| Compound | Space group | Method | Remark | ΔE$_f$ [eV per atom] |
|---|---|---|---|---|
| BaCaTi$_2$O$_6$ | P4mm | SevenNet-l3i5 (machine-learned potential) | - | -3.09 |
| MnFeNi$_2$ | Pmmm | AM05 | doubtful: it includes the strain energy of another functional's geometry | -0.04 |